{"compound": "orthorhombic BaLa2O4", "space_group": "Cmcm, no. 63", "method": "r²SCAN", "a [Å]": 3.632, "cell length b [Å]": 12.04, "unit cell dimension c [Å]": 11.79, "ρ_calc [g cm⁻³]": 6.177, "mean nearest-neighbour (NN) spacing [Å]": 2.443}